* B1 MgS, +3% uniaxial strain parallel to [001]: PBEsol density 2.646 g cm⁻³, nearest-neighbor distance averaged over all atoms 2.575 Å, distance from sulfur to the closest atom in its first coordination shell 2.575 Å, maximum first-shell bond length around sulfur 2.668 Å, mean transverse normal strain -0.576 %; vs measured: unstrained MgS (cubic, Fm-3m): density = 2.68 g/cm³ (298 K)
* GaAl2N3 [I4/mmm], -1.5% biaxial strain in the (100) plane: LDA mean atomic volume 8 Å^3/atom
* TaHfCN [P3m1]: PBEsol mean atomic volume 11 Å^3/atom
* ordered Mg0.75Zn0.25Se [P-43m]: PET-OMAD-S (machine-learned potential) K_0 49 GPa
* Zr2RuB [P63/mmc]: PET-MAD-S 1.6 (machine-learned potential) elastic tensor component C44 70.56 GPa, isotropic Poisson ratio (VRH) 0.307, v_L (polycrystal) 5.478 km/s, transverse elastic wave velocity in the polycrystal 2.890 km/s, Debye characteristic temperature from elastic data 377.3 K
* Ti2HfN3 [I4/mmm]: optB88-vdW D(E) averaged from about 0.2 eV below to about 0.2 eV above E_F 0.382 states/eV per atom
* ZnGeO3 [R-3c]: PBEsol mean atomic volume 11 Å^3/atom
* Na3Y2LuS6 [C2/m]: WC calculated E_gap 2.1 eV